{"compound": "a single Ir adatom at a B step (with a triangular microfacet) of Pt(111)", "method": "transition-state theory on r2SCAN+rVV10 with PBEsol's prefactor", "remark": "this method missed its lab check on barriers; functionals disagree on its spin; the slab's magnetism may be an artefact", "rate per path of hopping along the step's foot (25 °C) [s⁻¹]": 0.21, "rate per path of hopping along the step's foot (100 °C) [s⁻¹]": 81, "rate per path of hopping along the step's foot (250 °C) [s⁻¹]": 74000, "rate per path of hopping along the step's foot (400 °C) [s⁻¹]": 3.2e+06}
{"compound": "wurtzite AlN", "space_group": "P63mc", "system": "interstitial Ta", "method": "HSE06", "remark": "a lower state may be missing; spin-orbit coupling matters here, and is left out; less sure for a partly filled d or f shell; a charge may not be stable; the host's gap may be too narrow; this method missed its lab check", "transition level above valence band (-1/-2) [eV]": 5.55, "transition level below conduction band (-1/-2) [eV]": 0.05}
{"compound": "C_O point defect close to the interface of amorphous SiO2 on amorphous InGaZnO4", "system": "1.7 Å into the amorphous InGaZnO4 from interface 1", "method": "HSE06", "remark": "one site in one model; shallow levels aren't counted; includes a wider rearrangement of the stack; its depth differs with its charge", "stable charge across the gap of amorphous InGaZnO4 [e]": 6}
{"compound": "interstitial O near the interfaces of the Si(110)/SiO2/HfO2 stack", "system": "1.1 Å into the amorphous SiO2 from interface 1, the upper (110) face of Si against SiO2, bonded to 2 Si at charge 0, bonded to 2 Si at charge -2", "method": "HSE06", "remark": "one site in one model; one charge is only metastable; its rebonding leaves an atom further out short of a bond; the defect moves or rebonds away from this site; this method missed its lab check", "transition level above valence band of Si (0/-2) [eV]": 2.64, "transition level below conduction band of Si (0/-2) [eV]": -1.52, "transition level above valence band of amorphous SiO2 (0/-2) [eV]": 6.22, "transition level below conduction band of amorphous SiO2 (0/-2) [eV]": 1.25, "transition level above valence band of amorphous HfO2 (0/-2) [eV]": 5.50, "transition level below conduction band of amorphous HfO2 (0/-2) [eV]": 0.06}
{"compound": "shorted thin-film capacitor of wurtzite-structured Al0.67Sc0.33N(0001) with Ti-terminated TiN(111) as top and bottom electrodes", "system": "8 cation planes thick, ordered alloy with zigzag chains of the rarer cation, rock-salt TiN strained to fit the film, single domain, with Y in place of all the outermost cations at its top interface, polarized toward the top interface, planes counted from the interface that the polarization points away from", "method": "r2SCAN+rVV10", "remark": "not checked against measurements; the electrode is strained by up to 5.6%; an interface reacted", "density of states at the Fermi level in cation plane 7 [per eV per cation]": 0.022, "density of states at the Fermi level in cation plane 8 [per eV per cation]": 0.28}
{"compound": "bare α-Al2O3(0001) treated so that O is replaced by 2 Cl (2.9 per nm²)", "system": "recoil ejection of AlCl from the surface, kick along the outward normal to the group fragment of 1 Al and 1 Cl as a whole with ligands that it shared with its neighbours, which has 3 Al-O and 1 Cl-Al bonds to the surface and whose Al lies 2.31 Å below the highest atom, 1.37 nm² cell at 0 K", "method": "r2SCAN", "remark": "on a coarse k-mesh that may miss the band edges", "computed band gap of the slab (before the kick) [eV]": 4.47}
{"compound": "a-In–Ga–Zn–O with cation ratio In:Ga:Zn = 2:3:1", "system": "Ga atom (bonded to 4 O; 3.83 Å from the defect) at an O vacancy holding two H (charge +2; as one H on metal and a hydroxyl; the missing O was bonded to 2 In and 2 Ga; nearest metals Ga at 1.9 Å, Ga at 2.4 Å, In at 2.5 Å, In at 3.0 Å and In at 3.4 Å)", "method": "LAK on r2SCAN geometries", "remark": "such values missed their lab check; a learned potential made the glass", "quadrupole coupling C_Q of ⁷¹Ga [MHz]": -19.9}
{"compound": "MoCl5 on N(CH3)2-precovered (3.2 nm⁻²) Si-terminated tetragonal MoSi2(112)", "system": "1.24 nm² cell", "method": "rev-vdW-DF2", "shortest bond from adsorbate Mo to surface Si [Å]": 2.72, "shortest bond from adsorbate Cl to surface Si [Å]": 2.25, "longest Mo-Cl bond length within the adsorbate [Å]": 2.50}
{"compound": "solution-phase equilibrium [Au(C6H5N3)(H2O)]⁺ ⇄ [Au(C6H4N3)(H2O)] + H⁺ (solvent: water)", "system": "ligand, in any protonation state: benzotriazole", "method": "LC-ωPBE-D3(BJ)/SMD//B3LYP-D4 with no outer waters and a literature proton hydration energy", "remark": "the same calculation in ωB97M-V/SMD missed its lab check; the method's mean absolute error on like measurements is 4.1 log units", "pKa at 25 °C": 5.8}
{"compound": "a Ge vacancy near the interface of GeO2 on Ge(001)", "system": "3.5 Å into the Ge from interface 1, at a site bonded to 4 Ge, Fermi level at the VBM of Ge, against Ge", "method": "HSE06", "remark": "one site in one model; not checked against measurements", "formation energy (charge -3) [eV]": 4.23, "formation energy (charge -4) [eV]": 5.24}
{"compound": "elementary step CF2C(O)CHC(CF3)O* → CF3C(O)CHC(CF)O* + F* on the Al/Cu-terminated θ-CuAl2(101) surface", "method": "RPBE//rev-vdW-DF2", "remark": "the saddle has no imaginary mode on a rigid slab", "activation barrier from the adsorbed reactant [eV]": 0.58}
{"compound": "reaction H2* → 2 H* on Al-terminated γ-TiAl(110) precovered with 8.8 H per nm²", "system": "1.37 nm² cell", "method": "rev-vdW-DF2", "H-H distance in the transition state (breaking bond) [Å]": 1.14, "magnitude of the transition state's imaginary frequency (rigid slab) [cm-1]": 1234, "net Bader charge on the adsorbate in the transition state [e]": -0.88, "zero-point correction to the forward barrier [eV]": -0.03}
{"compound": "gaseous AsH", "system": "name: arsenic monohydride", "method": "G0W0@ωB97X-D3(BJ)//ωB97X-D3(BJ)", "remark": "not checked against measurements", "binding energy of occupied level 1 (counted from the highest, with levels of like energy grouped) [eV]": 9.6, "binding energy of occupied level 2 (counted from the highest, with levels of like energy grouped) [eV]": 11.5, "binding energy of occupied level 3 (counted from the highest, with levels of like energy grouped) [eV]": 12.3, "binding energy of occupied level 4 (counted from the highest, with levels of like energy grouped) [eV]": 18.3, "binding energy of occupied level 5 (counted from the highest, with levels of like energy grouped) [eV]": 19.7}
{"compound": "amorphous HfO2 with 6.7 F atoms/nm²", "system": "Cl atom (bonded to Al, and to Hf of the surface) of intact adsorbed AlMe2Cl, coverage 0.84 per nm²", "method": "r2SCAN+rVV10", "remark": "one small patch, and a learned potential made the glass; the surface is metastable, as it has a lower form", "bond length Cl-Al [Å]": 2.28, "bond length Cl-Hf (to the surface) [Å]": 2.66, "height above the adsorbate-free surface's top heavy atom [Å]": -1.1}
{"compound": "titanium mononitride", "space_group": "No. 225", "system": "ordered alloy with sulfur at a site fraction x = 1/8 on the nitrogen sublattice, neutral Ti8N7S cell of symmetry Fm-3m, in tension along [100], other stresses relaxed", "method": "r2SCAN", "distance between the Ti-S neighbours that the load stretches most (at 12.5% tensile strain) [Å]": 2.678, "distance between the Ti-S neighbours that the load stretches most (at 15% tensile strain) [Å]": 2.747, "distance between the Ti-S neighbours that the load stretches most (at 17.5% tensile strain) [Å]": 2.819, "distance between the Ti-S neighbours that the load stretches most (at 20% tensile strain) [Å]": 2.899}
{"compound": "clean Ag(111)", "system": "ordered monolayer of the thiol C11H24OS (R-SH → RS* + ½ H2, R = 11-hydroxyundecyl), 4.63 molecules per nm², 1 per cell", "method": "r2SCAN+rVV10 on rev-vdW-DF2 geometries", "remark": "this kind of calculation missed its lab check; without the metal adatoms that real thiolates bind; such changes were mostly too negative", "change in work function on coating [eV]": -0.15}
{"compound": "a free-standing (101) film of 6 cation layers cut from anatase (I41/amd) TiO2", "system": "2×1 cell, bare, doped with 1 Ba for Ti and 1 O vacancy per 39 Å² cell, dopants in the middle layers", "method": "r2SCAN+rVV10", "remark": "not checked against measurements; the k-mesh can miss a band edge", "ionisation energy (face with the higher vacuum level) [eV]": 7.73, "ionisation energy (face with the lower vacuum level) [eV]": 7.31, "electron affinity (face with the higher vacuum level) [eV]": 5.34, "electron affinity (face with the lower vacuum level) [eV]": 4.92, "computed band gap (counting any surface states) [eV]": 2.39}
{"compound": "amorphous Ga2O3", "system": "O atom (bonded to 3 Ga at 1.82 to 1.93 Å) (the highest in coupling of 3 such), defect-free, quenched sample 5", "method": "r2SCAN with semicore states", "remark": "such values missed their lab check; a learned potential made the glass", "quadrupole coupling C_Q of ¹⁷O [MHz]": 6.20}
{"compound": "an O vacancy near the interface of amorphous HfO2 on amorphous Al2O3", "system": "4.1 Å into the amorphous HfO2 from interface 1, at a site bonded to 3 Hf", "method": "HSE06", "remark": "one site in one model; this method missed its lab check", "isotropic Hf-177 hyperfine coupling of the atom with the most spin (charge state +1) [MHz]": 149.1}
{"compound": "cerium substituted on the hafnium site at the 180° domain wall on (100) in ferroelectric Pca2_1 HfO2", "system": "with the tetragonal pattern reversed and the polar layers in register, charge 0, defect at (0, 0, 0) of the non-polar parent's cell, one defect per 51 Å² of wall, wall moving with oxygen crossing the cation plane", "method": "PBEsol on r2SCAN+rVV10 geometries", "remark": "not checked against measurements", "barrier for the wall to step through the defect (easier direction) [eV]": 0.013, "barrier for the wall to step through the defect (harder direction) [eV]": 0.239, "highest overall climb for the wall to pass the defect (easier direction) [eV]": 0.356, "highest overall climb for the wall to pass the defect (harder direction) [eV]": 0.396, "barrier for the same area of wall without the defect [eV]": 0.103}
{"compound": "a-In–Ga–Zn–O with cation ratio In:Ga:Zn = 10:1:1", "system": "O atom (bonded to 3 In and 1 Ga; 2.98 Å from the defect) at interstitial H (charge +1; as a hydroxyl; nearest metals Zn at 2.5 Å, In at 2.7 Å, In at 2.8 Å, In at 2.8 Å and In at 3.4 Å)", "method": "LAK on r2SCAN geometries", "remark": "such values missed their lab check; a learned potential made the glass", "quadrupole coupling C_Q of ¹⁷O [MHz]": -2.21}
{"compound": "gaseous NbF5(NMe3)", "system": "name: pentafluoro(trimethylamine)niobium", "method": "binary-encounter-Bethe (BEB) theory on G0W0 levels//ωB97X-D3(BJ)", "remark": "not checked against measurements", "peak total electron-impact ionization cross section [Å²]": 20.1, "electron energy at the peak of the ionization cross section [eV]": 98}
{"compound": "diamond cubic silicon", "system": "Na_{i}–Zn_{Si} complex, net spin 1 μB at charge 0 and 0 μB at charge -1", "method": "DD-r2SCAN", "remark": "from an extrapolated curve; such barriers missed their lab check, and real ones can be far lower", "classical capture barrier from the configuration-coordinate curves (electron capture at charge 0) [eV]": 0.41}
{"compound": "bare C54-phase TiSi2(001)", "system": "O atom (bonded to C, and to Ti of the surface) of intact adsorbed Mo(CO)6, coverage 0.64 per nm²", "method": "r2SCAN on r2SCAN+rVV10 geometries", "remark": "the thin slab distorts; the surface is metastable, as it has a lower form; at best metastable, as a reacted form is lower", "Bader charge of O (ground state) [e]": -1.24, "Bader charge of O (with the core hole, counting its charge) [e]": -0.79, "adsorbate's gain of Bader electrons with the core hole (which overstates the charge transfer)": 0.76}
{"compound": "gas-phase DEA channel LaCl3(py) + e⁻ → Cl⁻ + LaCl2(py)", "system": "py: pyridine", "method": "ωB97M-V//ωB97X-D3(BJ)", "remark": "not checked against measurements", "thermochemical threshold energy at 0 K [eV]": 1.47}
{"compound": "B-niobium(V) oxide", "system": "Ag_{i}", "method": "G0W0 from r2SCAN + r2SCAN relaxation energies", "remark": "a lower state may be missing; less sure for a partly filled d or f shell; a charge may not be stable; the host's gap is unsure; not converged with the cell's size; not checked against measurements", "transition level above valence band (+3/+2) [eV]": 1.08, "transition level above valence band (+2/+1) [eV]": 1.15}
{"compound": "amorphous Ga-Zn oxide (Ga:Zn = 1:1)", "system": "O atom (bonded to 3 Ga and 1 Zn; 3.47 Å from the defect) at an O vacancy (charge +2; the missing O was bonded to 2 Ga and 1 Zn; nearest metals Zn at 1.6 Å, Ga at 2.2 Å, Ga at 2.6 Å, Zn at 3.2 Å and Ga at 3.3 Å)", "method": "HSE06 on r2SCAN geometries", "remark": "such values missed their lab check; a learned potential made the glass; includes a lasting rearrangement of the glass", "quadrupole coupling C_Q of ¹⁷O [MHz]": 2.56}
{"compound": "Mg ad-cluster of 5 atoms on Mo(110)", "system": "lowest form found, unreacted with the surface", "method": "RPBE", "remark": "the same calculation in r2SCAN+rVV10 missed its lab check; a larger cell may hold a lower, longer shape", "energy to detach one atom as an isolated adatom [eV]": 0.20}
{"compound": "Ga-Y co-doped wurtzite AlN with 4.17% Ga and 4.17% Y on the cation sites", "system": "stress-free, one quasi-random Al44Ga2Y2N48 cell, uniform polarization reversal through the layered hexagonal structure", "method": "PBEsol", "remark": "the same calculation in r2SCAN+rVV10 missed its lab check; real films switch at far lower fields", "intrinsic coercive field from the path's steepest slope (forward) [MV/cm]": 27.3, "intrinsic coercive field from the path's steepest slope (backward) [MV/cm]": 27.4}
{"compound": "nickel", "space_group": "No. 225", "system": "(111) surface, unreconstructed", "method": "RPBE on rescaled PBEsol geometries", "remark": "not checked against measurements", "work function [eV]": 4.83, "experiment": "work function = 5.24 eV (single crystal, (111) face, recommended from several methods)"}
{"compound": "Si–Cl bond scission by HF2⁻(aq) in the Si(SiH3)3–Cl cluster representing a halogen-etched Si surface", "system": "6 further explicit waters, etchant at 1 mol/L, associative path", "method": "ωB97M-V/SMD//B3LYP-D4", "remark": "this method missed its lab check; no saddle was found, so a constrained structure stands in for it", "Gibbs energy of the first transition state relative to the separated reactants (Si-F forms and H transfer, 25 °C) [kJ/mol]": 44.8, "Gibbs energy of the second transition state relative to the separated reactants (Si-Cl breaks, 25 °C) [kJ/mol]": -3.9}
{"compound": "hydroxylated anatase TiO2(001) at a terminal OH coverage of 4.7 nm⁻²", "system": "C atom (bonded to 3 H and C) of intact adsorbed BuOH, coverage 0.78 per nm²", "method": "r2SCAN on r2SCAN+rVV10 geometries", "remark": "the real surface's full reconstruction is left out", "Bader charge of C (ground state) [e]": -0.01, "Bader charge of C (with the core hole, counting its charge) [e]": -1.05, "adsorbate's gain of Bader electrons with the core hole (which overstates the charge transfer)": 0.06}